Calculated properties

formula, space group, functional, calculated E_gap [eV], measured
InSe, "I-42d, tetragonal", DFT-r2SCAN, 1.41, InSe (phase not stated): band gap 1.2 eV